First-principles data

| formula | case | functional | remark | result |
|---|---|---|---|---|
| an isolated pair of neutral Co and Zn atoms | lowest electronic state found, head-on collision, by centre-of-mass energy | scalar-relativistic PBE0 | not checked against measurements | classical turning point at 1 eV 1.902 angstrom; classical turning point at 3 eV 1.729 angstrom; classical turning point at 10 eV 1.485 angstrom; classical turning point at 30 eV 1.238 angstrom; classical turning point at 100 eV 0.976 angstrom; classical turning point at 300 eV 0.753 angstrom |
| isolated Be⁰–La⁰ atom pair | lowest state found, impact parameter b = 0, vs. Ecm | scalar-relativistic MP2 | not checked against measurements | classical turning point at 1 eV 2.007 angstrom; classical turning point at 10 eV 1.427 angstrom; classical turning point at 30 eV 1.150 angstrom; classical turning point at 100 eV 0.841 angstrom; classical turning point at 1000 eV 0.3839 angstrom; classical turning point at 3000 eV 0.239 angstrom |
| isolated Cu⁰–Sr⁰ atom pair | lowest state found, impact parameter b = 0, vs. Ecm | scalar-relativistic CCSD(T) | not checked against measurements | classical turning point at 1 eV 2.013 angstrom; classical turning point at 3 eV 1.829 angstrom; classical turning point at 10 eV 1.558 angstrom; classical turning point at 300 eV 0.807 angstrom; classical turning point at 1000 eV 0.600 angstrom; classical turning point at 3000 eV 0.4171 angstrom |
| isolated Zn⁰–Nb⁰ atom pair | lowest state found, impact parameter b = 0, vs. Ecm | scalar-relativistic PBE0 | not checked against measurements | classical turning point at 1000 eV 0.608 angstrom; classical turning point at 3000 eV 0.4298 angstrom |
| isolated C⁰–Mn⁰ atom pair | lowest state found, impact parameter b = 0, vs. Ecm | scalar-relativistic CCSD(T) | not checked against measurements | classical turning point at 1000 eV 0.3328 angstrom; classical turning point at 3000 eV 0.2055 angstrom |
| isolated Mg⁰–Tl⁰ atom pair | lowest state found, impact parameter b = 0, vs. Ecm | scalar-relativistic MP2 | not checked against measurements; lacks spin-orbit coupling, which matters here | classical turning point at 1 eV 2.232 angstrom; classical turning point at 3 eV 1.991 angstrom; classical turning point at 10 eV 1.653 angstrom; classical turning point at 30 eV 1.349 angstrom; classical turning point at 100 eV 1.057 angstrom; classical turning point at 300 eV 0.807 angstrom |
| isolated Na⁰–Nb⁰ atom pair | lowest state found, impact parameter b = 0, vs. Ecm | scalar-relativistic r²SCAN | not checked against measurements | classical turning point at 1000 eV 0.4866 angstrom; classical turning point at 3000 eV 0.3177 angstrom |
| isolated Mo⁰–Ag⁰ atom pair | lowest state found, impact parameter b = 0, vs. Ecm | scalar-relativistic CCSD(T) | not checked against measurements; less sure, as one determinant describes the pair poorly | classical turning point at 3 eV 1.930 angstrom; classical turning point at 10 eV 1.701 angstrom; classical turning point at 3000 eV 0.4914 angstrom |
| isolated As⁰–Sn⁰ atom pair | lowest state found, impact parameter b = 0, vs. Ecm | scalar-relativistic LDA | not checked against measurements | classical turning point at 1000 eV 0.654 angstrom; classical turning point at 3000 eV 0.4656 angstrom |
| isolated B⁰–Mo⁰ atom pair | lowest state found, impact parameter b = 0, vs. Ecm | scalar-relativistic Hartree-Fock | not checked against measurements | classical turning point at 3000 eV 0.2362 angstrom |
| isolated Zr⁰–Xe⁰ atom pair | lowest state found, impact parameter b = 0, vs. Ecm | scalar-relativistic PBE0 | not checked against measurements | classical turning point at 1 eV 2.487 angstrom; classical turning point at 3 eV 2.241 angstrom; classical turning point at 10 eV 1.923 angstrom; classical turning point at 30 eV 1.615 angstrom; classical turning point at 100 eV 1.277 angstrom; classical turning point at 300 eV 0.977 angstrom |
| an isolated pair of neutral Na and Au atoms | lowest electronic state found, head-on collision, by centre-of-mass energy | scalar-relativistic ωB97M-V | not checked against measurements | classical turning point at 1 eV 1.852 angstrom; classical turning point at 3 eV 1.738 angstrom; classical turning point at 10 eV 1.529 angstrom; classical turning point at 30 eV 1.290 angstrom; classical turning point at 100 eV 1.014 angstrom; classical turning point at 300 eV 0.771 angstrom |
| isolated Ca⁰–Ga⁰ atom pair | lowest state found, impact parameter b = 0, vs. Ecm | scalar-relativistic r²SCAN | not checked against measurements | classical turning point at 1 eV 2.091 angstrom; classical turning point at 3 eV 1.899 angstrom; classical turning point at 10 eV 1.591 angstrom; classical turning point at 30 eV 1.292 angstrom; classical turning point at 100 eV 0.993 angstrom; classical turning point at 300 eV 0.736 angstrom |
| isolated He⁰–Zn⁰ atom pair | lowest state found, impact parameter b = 0, vs. Ecm | scalar-relativistic CCSD(T) | not checked against measurements | classical turning point at 1 eV 1.840 angstrom; classical turning point at 3 eV 1.413 angstrom; classical turning point at 10 eV 1.056 angstrom; classical turning point at 30 eV 0.804 angstrom; classical turning point at 100 eV 0.555 angstrom; classical turning point at 300 eV 0.3696 angstrom |
| isolated H⁰–Sc⁰ atom pair | lowest state found, impact parameter b = 0, vs. Ecm | scalar-relativistic PBE0 | not checked against measurements | classical turning point at 1000 eV 0.1378 angstrom; classical turning point at 3000 eV 0.0658 angstrom |
| isolated P⁰–W⁰ atom pair | lowest state found, impact parameter b = 0, vs. Ecm | scalar-relativistic ωB97M-V | not checked against measurements | classical turning point at 1000 eV 0.571 angstrom; classical turning point at 3000 eV 0.4023 angstrom |
| isolated V⁰–Y⁰ atom pair | lowest state found, impact parameter b = 0, vs. Ecm | scalar-relativistic CCSD(T) | not checked against measurements | classical turning point at 10 eV 1.501 angstrom; classical turning point at 30 eV 1.289 angstrom; classical turning point at 100 eV 1.035 angstrom; classical turning point at 300 eV 0.806 angstrom; classical turning point at 1000 eV 0.574 angstrom; classical turning point at 3000 eV 0.3951 angstrom |
| isolated F⁰–Bi⁰ atom pair | lowest state found, impact parameter b = 0, vs. Ecm | scalar-relativistic LDA | not checked against measurements | classical turning point at 300 eV 0.747 angstrom; classical turning point at 1000 eV 0.526 angstrom; classical turning point at 3000 eV 0.357 angstrom |
| isolated Tc⁰–I⁰ atom pair | lowest state found, impact parameter b = 0, vs. Ecm | scalar-relativistic LDA | not checked against measurements | classical turning point at 1000 eV 0.710 angstrom; classical turning point at 3000 eV 0.511 angstrom |
| isolated Na⁰–Y⁰ atom pair | lowest state found, impact parameter b = 0, vs. Ecm | scalar-relativistic LDA | not checked against measurements | classical turning point at 1 eV 2.188 angstrom; classical turning point at 3 eV 1.900 angstrom; classical turning point at 10 eV 1.569 angstrom; classical turning point at 30 eV 1.270 angstrom; classical turning point at 100 eV 0.943 angstrom; classical turning point at 300 eV 0.697 angstrom |
| isolated Ar⁰–Re⁰ atom pair | lowest state found, impact parameter b = 0, vs. Ecm | scalar-relativistic MP2 | not checked against measurements; lacks spin-orbit coupling, which matters here | classical turning point at 1 eV 2.441 angstrom; classical turning point at 3 eV 2.035 angstrom; classical turning point at 10 eV 1.668 angstrom; classical turning point at 30 eV 1.373 angstrom; classical turning point at 100 eV 1.077 angstrom |
| isolated P⁰–Au⁰ atom pair | lowest state found, impact parameter b = 0, vs. Ecm | scalar-relativistic ωB97M-V | not checked against measurements | classical turning point at 1 eV 1.742 angstrom; classical turning point at 3 eV 1.665 angstrom; classical turning point at 10 eV 1.508 angstrom; classical turning point at 30 eV 1.305 angstrom; classical turning point at 100 eV 1.055 angstrom; classical turning point at 300 eV 0.828 angstrom |
| isolated Ar⁰–In⁰ atom pair | lowest state found, impact parameter b = 0, vs. Ecm | scalar-relativistic Hartree-Fock | not checked against measurements | classical turning point at 1000 eV 0.589 angstrom; classical turning point at 3000 eV 0.3976 angstrom |
| an isolated pair of neutral In and Hf atoms | lowest electronic state found, head-on collision, by centre-of-mass energy | scalar-relativistic r²SCAN | not checked against measurements | classical turning point at 300 eV 0.970 angstrom; classical turning point at 1000 eV 0.731 angstrom; classical turning point at 3000 eV 0.538 angstrom |
| an isolated pair of neutral Ti and Zn atoms | lowest electronic state found, head-on collision, by centre-of-mass energy | scalar-relativistic LDA | not checked against measurements | classical turning point at 1000 eV 0.520 angstrom; classical turning point at 3000 eV 0.3586 angstrom |
| isolated Si⁰–Sb⁰ atom pair | lowest state found, impact parameter b = 0, vs. Ecm | scalar-relativistic MP2 | not checked against measurements; the basis may hold a barely bound electron too tightly | classical turning point at 3000 eV 0.3735 angstrom |
| isolated Ge⁰–Cs⁰ atom pair | lowest state found, impact parameter b = 0, vs. Ecm | scalar-relativistic LDA | not checked against measurements | classical turning point at 1 eV 2.194 angstrom; classical turning point at 3 eV 2.029 angstrom; classical turning point at 10 eV 1.768 angstrom; classical turning point at 30 eV 1.491 angstrom; classical turning point at 100 eV 1.173 angstrom; classical turning point at 300 eV 0.909 angstrom |
| isolated N⁰–Mo⁰ atom pair | lowest state found, impact parameter b = 0, vs. Ecm | scalar-relativistic CCSD(T) | not checked against measurements | classical turning point at 1000 eV 0.4196 angstrom |
| an isolated pair of neutral Ga and I atoms | lowest electronic state found, head-on collision, by centre-of-mass energy | scalar-relativistic LDA | not checked against measurements | classical turning point at 1 eV 1.848 angstrom; classical turning point at 3 eV 1.777 angstrom; classical turning point at 10 eV 1.620 angstrom; classical turning point at 30 eV 1.401 angstrom; classical turning point at 100 eV 1.125 angstrom; classical turning point at 300 eV 0.891 angstrom |
| isolated Sr⁰–Hg⁰ atom pair | lowest state found, impact parameter b = 0, vs. Ecm | scalar-relativistic Hartree-Fock | not checked against measurements | classical turning point at 1 eV 2.898 angstrom; classical turning point at 3 eV 2.386 angstrom; classical turning point at 10 eV 1.933 angstrom; classical turning point at 30 eV 1.570 angstrom; classical turning point at 100 eV 1.234 angstrom; classical turning point at 300 eV 0.974 angstrom |
| isolated Mn⁰–Pt⁰ atom pair | lowest state found, impact parameter b = 0, vs. Ecm | scalar-relativistic ωB97M-V | not checked against measurements; lacks spin-orbit coupling, which matters here | classical turning point at 1 eV 1.798 angstrom; classical turning point at 3 eV 1.712 angstrom; classical turning point at 10 eV 1.544 angstrom; classical turning point at 30 eV 1.326 angstrom; classical turning point at 100 eV 1.078 angstrom |
| an isolated pair of neutral V and Ag atoms | lowest electronic state found, head-on collision, by centre-of-mass energy | scalar-relativistic LDA | not checked against measurements | classical turning point at 1000 eV 0.600 angstrom; classical turning point at 3000 eV 0.4163 angstrom |